Relaxed structures from a DFT study of the reaction OH* → O* + H* (ligand's decomposition on a metal; following H2O → OH* + H) on bare W(110)

They can include metastable forms and reference structures, such as a clean host or a free molecule. Learned potentials proposed many of the starting structures, and made any amorphous part.

A slab (HOW64), relaxed in r2SCAN+rVV10 with the first 32 atoms held:
66
Lattice="10.9511 0 0 -3.6504 10.3248 0 0 0 22.5" pbc="T T F"
W 0.913 1.291 6
W 3.65 1.291 6
W 6.388 1.291 6
W 9.126 1.291 6
W 0 3.872 6
W 2.738 3.872 6
W 5.475 3.872 6
W 8.213 3.872 6
W -0.913 6.453 6
W 1.825 6.453 6
W 4.563 6.453 6
W 7.301 6.453 6
W -1.825 9.034 6
W 0.913 9.034 6
W 3.65 9.034 6
W 6.388 9.034 6
W 0 0 8.235
W 2.738 0 8.235
W 5.476 0 8.235
W 8.213 0 8.235
W -0.913 2.581 8.235
W 1.825 2.581 8.235
W 4.563 2.581 8.235
W 7.301 2.581 8.235
W -1.825 5.162 8.235
W 0.913 5.162 8.235
W 3.65 5.162 8.235
W 6.388 5.162 8.235
W -2.738 7.744 8.235
W 0 7.744 8.235
W 2.738 7.744 8.235
W 5.475 7.744 8.235
W 0.912 1.291 10.48
W 3.656 1.282 10.477
W 6.378 1.294 10.48
W 9.124 1.29 10.476
W 0 3.874 10.466
W 2.748 3.869 10.493
W 5.466 3.873 10.492
W 8.215 3.868 10.465
W -0.911 6.454 10.476
W 1.835 6.45 10.478
W 4.558 6.459 10.48
W 7.302 6.454 10.478
W -1.826 9.033 10.481
W 0.916 9.032 10.477
W 3.648 9.035 10.479
W 6.389 9.036 10.481
W 5.469 0.014 12.642
W 8.208 0.002 12.639
W 1.776 2.553 12.614
W 7.303 2.599 12.638
W 10.025 2.583 12.635
W 0.911 5.147 12.629
W -1.813 5.16 12.636
W 6.444 5.196 12.608
W 0.006 7.741 12.639
W 2.745 7.726 12.641
W -2.737 7.752 12.646
W 5.473 7.753 12.641
W -0.91 10.313 12.634
W 7.298 10.313 12.647
W 4.587 2.568 12.713
W 3.625 5.161 12.713
O 4.066 3.858 14.326
H 4.803 4.05 14.921

A slab (HOW64), relaxed in r2SCAN+rVV10 with the first 32 atoms held:
66
Lattice="10.9511 0 0 -3.6504 10.3248 0 0 0 22.5" pbc="T T F"
W 0.913 1.291 6
W 3.65 1.291 6
W 6.388 1.291 6
W 9.126 1.291 6
W 0 3.872 6
W 2.738 3.872 6
W 5.475 3.872 6
W 8.213 3.872 6
W -0.913 6.453 6
W 1.825 6.453 6
W 4.563 6.453 6
W 7.301 6.453 6
W -1.825 9.034 6
W 0.913 9.034 6
W 3.65 9.034 6
W 6.388 9.034 6
W 0 0 8.235
W 2.738 0 8.235
W 5.476 0 8.235
W 8.213 0 8.235
W -0.913 2.581 8.235
W 1.825 2.581 8.235
W 4.563 2.581 8.235
W 7.301 2.581 8.235
W -1.825 5.162 8.235
W 0.913 5.162 8.235
W 3.65 5.162 8.235
W 6.388 5.162 8.235
W -2.738 7.744 8.235
W 0 7.744 8.235
W 2.738 7.744 8.235
W 5.475 7.744 8.235
W 0.91 1.293 10.475
W 3.649 1.288 10.467
W 6.363 1.307 10.491
W 9.124 1.291 10.473
W 0.002 3.872 10.474
W 2.761 3.854 10.491
W 5.475 3.872 10.472
W 8.216 3.87 10.476
W -0.912 6.453 10.481
W 1.826 6.452 10.474
W 4.56 6.455 10.476
W 7.302 6.455 10.477
W -1.826 9.033 10.478
W 0.916 9.033 10.475
W 3.649 9.036 10.474
W 6.387 9.035 10.481
W 8.211 0.005 12.636
W -0.912 2.582 12.637
W 1.816 2.571 12.621
W 7.314 2.599 12.62
W -1.819 5.163 12.642
W 0.916 5.161 12.636
W 3.661 5.18 12.622
W 6.4 5.179 12.619
W 0.001 7.737 12.64
W 2.738 7.745 12.638
W 5.474 7.75 12.641
W 8.212 7.742 12.645
W -0.922 10.311 12.613
W 1.819 10.312 12.622
W 7.294 10.323 12.639
W 4.568 2.587 12.913
O 4.546 2.542 14.812
H 5.018 3.186 15.351

A slab (HOW64), relaxed in r2SCAN+rVV10 with the first 32 atoms held:
66
Lattice="10.9511 0 0 -3.6504 10.3248 0 0 0 22.5" pbc="T T F"
W 0.913 1.291 6
W 3.65 1.291 6
W 6.388 1.291 6
W 9.126 1.291 6
W 0 3.872 6
W 2.738 3.872 6
W 5.476 3.872 6
W 8.213 3.872 6
W -0.913 6.453 6
W 1.825 6.453 6
W 4.563 6.453 6
W 7.301 6.453 6
W -1.825 9.034 6
W 0.913 9.034 6
W 3.65 9.034 6
W 6.388 9.034 6
W 0 0 8.235
W 2.738 0 8.235
W 5.476 0 8.235
W 8.213 0 8.235
W -0.913 2.581 8.235
W 1.825 2.581 8.235
W 4.563 2.581 8.235
W 7.301 2.581 8.235
W -1.825 5.162 8.235
W 0.913 5.162 8.235
W 3.65 5.162 8.235
W 6.388 5.162 8.235
W -2.738 7.744 8.235
W 0 7.744 8.235
W 2.738 7.744 8.235
W 5.476 7.744 8.235
W 0.915 1.289 10.479
W 3.654 1.281 10.471
W 6.385 1.289 10.48
W 9.126 1.29 10.475
W 0.003 3.874 10.473
W 2.744 3.87 10.488
W 5.476 3.871 10.499
W 8.214 3.875 10.48
W 4.566 6.448 10.488
W -0.911 6.453 10.477
W 1.823 6.455 10.469
W 7.311 6.453 10.471
W -1.825 9.034 10.479
W 0.914 9.032 10.478
W 3.649 9.031 10.474
W 6.39 9.033 10.479
W 2.748 0.003 12.639
W 5.479 0.02 12.642
W 7.367 2.535 12.639
W -0.901 2.582 12.643
W 1.818 2.575 12.632
W 0.925 5.153 12.64
W 9.109 5.152 12.642
W 0.004 7.741 12.636
W 2.75 7.735 12.64
W 8.213 7.733 12.638
W 5.478 7.753 12.632
W -3.639 10.316 12.641
W 4.566 10.315 12.644
W 4.58 2.549 12.683
W 3.595 5.202 12.656
W 6.424 5.156 12.682
O 4.897 4.281 14.063
H 4.828 4.329 15.024

A slab (HOW64), relaxed in r2SCAN+rVV10 with the first 32 atoms held:
66
Lattice="10.9511 0 0 -3.6504 10.3248 0 0 0 22.5" pbc="T T F"
W 0.913 1.291 6
W 3.65 1.291 6
W 6.388 1.291 6
W 9.126 1.291 6
W 0 3.872 6
W 2.738 3.872 6
W 5.476 3.872 6
W 8.213 3.872 6
W -0.913 6.453 6
W 1.825 6.453 6
W 4.563 6.453 6
W 7.301 6.453 6
W -1.825 9.034 6
W 0.913 9.034 6
W 3.65 9.034 6
W 6.388 9.034 6
W 0 0 8.235
W 2.738 0 8.235
W 5.476 0 8.235
W 8.213 0 8.235
W -0.913 2.581 8.235
W 1.825 2.581 8.235
W 4.563 2.581 8.235
W 7.301 2.581 8.235
W -1.825 5.162 8.235
W 0.913 5.162 8.235
W 3.65 5.162 8.235
W 6.388 5.162 8.235
W -2.738 7.744 8.235
W 0 7.744 8.235
W 2.738 7.744 8.235
W 5.476 7.744 8.235
W 0.919 1.285 10.476
W 3.657 1.284 10.473
W 6.387 1.288 10.482
W 9.129 1.288 10.473
W 0.003 3.874 10.476
W 2.743 3.869 10.49
W 5.48 3.871 10.489
W 8.215 3.876 10.481
W -0.912 6.451 10.478
W 1.82 6.454 10.471
W 4.571 6.451 10.478
W 7.311 6.45 10.468
W -1.823 9.032 10.483
W 0.914 9.033 10.479
W 3.65 9.03 10.474
W 6.391 9.031 10.481
W 2.758 0.002 12.642
W 5.481 0.011 12.644
W 7.39 2.522 12.633
W -0.905 2.585 12.636
W 1.831 2.559 12.645
W 9.113 5.154 12.64
W 0.004 7.738 12.641
W 2.736 7.741 12.636
W 5.473 7.738 12.619
W 8.215 7.729 12.639
W -3.628 10.318 12.633
W 4.57 10.31 12.644
W 4.606 2.564 12.691
W 6.387 5.137 12.7
W 0.91 5.165 12.652
W 3.619 5.206 12.672
H 2.141 4.228 13.761
O 4.956 4.223 13.868

A slab (HOW64), relaxed in r2SCAN+rVV10 with the first 32 atoms held:
66
Lattice="10.9511 0 0 -3.6504 10.3248 0 0 0 22.5" pbc="T T F"
W 0.913 1.291 6
W 3.65 1.291 6
W 6.388 1.291 6
W 9.126 1.291 6
W 0 3.872 6
W 2.738 3.872 6
W 5.476 3.872 6
W 8.213 3.872 6
W -0.913 6.453 6
W 1.825 6.453 6
W 4.563 6.453 6
W 7.301 6.453 6
W -1.825 9.034 6
W 0.913 9.034 6
W 3.65 9.034 6
W 6.388 9.034 6
W 0 0 8.235
W 2.738 0 8.235
W 5.476 0 8.235
W 8.213 0 8.235
W -0.913 2.581 8.235
W 1.825 2.581 8.235
W 4.563 2.581 8.235
W 7.301 2.581 8.235
W -1.825 5.162 8.235
W 0.913 5.162 8.235
W 3.65 5.162 8.235
W 6.388 5.162 8.235
W -2.738 7.744 8.235
W 0 7.744 8.235
W 2.738 7.744 8.235
W 5.476 7.744 8.235
W 0.919 1.288 10.477
W 3.658 1.282 10.471
W 6.386 1.288 10.484
W 9.13 1.288 10.473
W 0.004 3.873 10.474
W 2.742 3.87 10.483
W 5.476 3.872 10.493
W 8.216 3.875 10.486
W 7.308 6.448 10.472
W -0.909 6.452 10.476
W 1.821 6.456 10.467
W 4.566 6.451 10.483
W -1.825 9.033 10.481
W 0.915 9.034 10.481
W 3.65 9.031 10.475
W 6.389 9.03 10.479
W 5.482 0.021 12.639
W 7.396 2.51 12.642
W -0.878 2.563 12.641
W 1.825 2.572 12.624
W 0.913 5.147 12.637
W -0.004 7.732 12.636
W 2.741 7.74 12.637
W 5.477 7.749 12.625
W 8.208 7.731 12.638
W -3.631 10.311 12.64
W -0.891 10.322 12.641
W 4.576 10.314 12.647
W 4.578 2.586 12.7
W 9.123 5.149 12.661
W 3.601 5.201 12.66
W 6.382 5.162 12.705
H 7.694 4.23 13.745
O 4.905 4.246 13.862

A slab (HOW64), relaxed in r2SCAN+rVV10 with the first 32 atoms held:
66
Lattice="10.9511 0 0 -3.6504 10.3248 0 0 0 22.5" pbc="T T F"
W 0.913 1.291 6
W 3.65 1.291 6
W 6.388 1.291 6
W 9.126 1.291 6
W 0 3.872 6
W 2.738 3.872 6
W 5.476 3.872 6
W 8.213 3.872 6
W -0.913 6.453 6
W 1.825 6.453 6
W 4.563 6.453 6
W 7.301 6.453 6
W -1.825 9.034 6
W 0.913 9.034 6
W 3.65 9.034 6
W 6.388 9.034 6
W 0 0 8.235
W 2.738 0 8.235
W 5.476 0 8.235
W 8.213 0 8.235
W -0.913 2.581 8.235
W 1.825 2.581 8.235
W 4.563 2.581 8.235
W 7.301 2.581 8.235
W -1.825 5.162 8.235
W 0.913 5.162 8.235
W 3.65 5.162 8.235
W 6.388 5.162 8.235
W -2.738 7.744 8.235
W 0 7.744 8.235
W 2.738 7.744 8.235
W 5.476 7.744 8.235
W 0.918 1.291 10.481
W 3.659 1.283 10.476
W 6.39 1.285 10.479
W 9.13 1.289 10.472
W 0.002 3.875 10.472
W 2.739 3.87 10.487
W 5.481 3.87 10.491
W 8.214 3.876 10.482
W 4.569 6.449 10.484
W 7.311 6.45 10.469
W -0.912 6.451 10.479
W 1.821 6.455 10.468
W -1.821 9.032 10.481
W 0.915 9.032 10.481
W 3.651 9.028 10.473
W 6.392 9.03 10.479
W 5.503 -0.001 12.641
W 7.382 2.517 12.628
W -0.893 2.579 12.644
W 1.802 2.584 12.634
W 0.917 5.157 12.639
W 9.111 5.155 12.641
W -2.724 7.733 12.636
W 2.747 7.736 12.64
W 5.484 7.748 12.624
W 0.009 7.75 12.642
W -3.642 10.32 12.635
W 4.576 10.309 12.646
W 4.616 2.572 12.697
W 6.386 5.137 12.7
W 3.594 5.199 12.655
W -0.885 10.321 12.664
H 3.054 1.679 13.756
O 4.934 4.267 13.861

A slab (HOW64), relaxed in r2SCAN+rVV10 with the first 32 atoms held:
66
Lattice="10.9511 0 0 -3.6504 10.3248 0 0 0 22.5" pbc="T T F"
W 0.913 1.291 6
W 3.65 1.291 6
W 6.388 1.291 6
W 9.126 1.291 6
W 0 3.872 6
W 2.738 3.872 6
W 5.476 3.872 6
W 8.213 3.872 6
W -0.913 6.453 6
W 1.825 6.453 6
W 4.563 6.453 6
W 7.301 6.453 6
W -1.825 9.034 6
W 0.913 9.034 6
W 3.65 9.034 6
W 6.388 9.034 6
W 0 0 8.235
W 2.738 0 8.235
W 5.476 0 8.235
W 8.213 0 8.235
W -0.913 2.581 8.235
W 1.825 2.581 8.235
W 4.563 2.581 8.235
W 7.301 2.581 8.235
W -1.825 5.162 8.235
W 0.913 5.162 8.235
W 3.65 5.162 8.235
W 6.388 5.162 8.235
W -2.738 7.744 8.235
W 0 7.744 8.235
W 2.738 7.744 8.235
W 5.476 7.744 8.235
W 0.917 1.289 10.481
W 3.656 1.283 10.469
W 6.384 1.288 10.482
W 9.129 1.289 10.474
W 0.003 3.873 10.475
W 2.742 3.865 10.479
W 5.477 3.868 10.49
W 8.216 3.874 10.481
W 4.567 6.449 10.491
W 7.309 6.449 10.474
W -0.911 6.452 10.479
W 1.822 6.458 10.471
W -1.823 9.033 10.483
W 0.914 9.034 10.48
W 3.649 9.03 10.478
W 6.395 9.03 10.476
W 2.752 0.004 12.64
W 5.48 0.015 12.641
W 7.386 2.519 12.633
W -0.896 2.579 12.645
W 1.829 2.585 12.62
W 0.915 5.164 12.636
W 9.117 5.153 12.644
W 0.006 7.742 12.642
W 5.498 7.746 12.646
W 8.217 7.723 12.643
W -3.637 10.305 12.634
W 4.563 10.317 12.638
W 4.586 2.592 12.701
W 6.418 5.126 12.692
W 3.597 5.178 12.673
W 2.735 7.746 12.654
H 4.028 6.896 13.762
O 4.971 4.245 13.868
